DFT results

## LaCu$_{4}$Pd (#216)
HSE06 results
mean atomic volume: 15.8 A^3/atom